At the r²SCAN level, tetragonal cesium lanthanum rhodium hydride CsLaRhH5 (space group P4/nmm) shows a calculated E_gap of 0.00 eV.

At the r²SCAN level, EuIr5 (space group P6/mmm) shows a calculated E_gap of 0.00 eV.

According to r²SCAN, hexagonal intermetallic Sr3Ga5 (space group P-62m) has a calculated E_gap of 0.00 eV.

According to HSE06, Be2As2O7 (space group P-31m) has a calculated E_gap of 3.58 eV.

According to HSE06, orthorhombic GeTe (space group Pnma) has a calculated E_gap of 0.64 eV. As measured, GeTe (R3m) has an optical gap of 0.8 eV (crystalline, approximate absorption edge, probably Burstein-shifted above the true gap).

At the HSE06 level, monoclinic mercury rhodium sulfide Hg3Rh2S6 (space group C2/m) shows a calculated E_gap of 1.28 eV.

According to r2SCAN+rVV10, rhombohedral cesium strontium chloride Cs4SrCl6 (space group R-3c) has a calculated E_gap of 5.60 eV.

At the r²SCAN level, K2FeGeTe4 (space group C2) shows a calculated E_gap of 0.53 eV.

According to GW (G₀W₀@r2SCAN), rhombohedral Pb2MgTeO6 (space group R3) (start: r²SCAN) has a calculated E_gap of 4.62 eV.

At the HSE06 level, trigonal Li6Mg7Ge2As4 (space group P3m1) shows a calculated E_gap of 0.71 eV.

At the HSEsol level, Cs2HgZnF6 (space group Fm-3m) shows a calculated E_gap of 3.73 eV.

At the r²SCAN level, tetragonal radium cobalt thorium oxide RaCo2ThO6 (space group P4/mmm) (no spin) shows a calculated E_gap of 0.00 eV.